Calculated properties

crystal  symmetry  case  experimental value  theory  remark  result
cotunnite-type ZrO₂  Pnma  -  ZrO2 (phase not stated): formation enthalpy -1095 kJ/mol (298 K)  MACE-MPA-0 (machine-learned potential)  -  formation energy -3.43 eV/atom
NiCuAl  Amm2  fixed NiCuGa cell  -  GGA-PBEsol  without LO-TO splitting  highest zone-center phonon frequency 377 cm-1
TaV2N3  P31m  -  -  r2SCAN+SOC  -  density of states within about 0.4 eV of the Fermi level 0.487 states/eV per atom
NbRh₂Zn  I4/mmm  -  -  r²SCAN  -  theoretical band gap 0.00 eV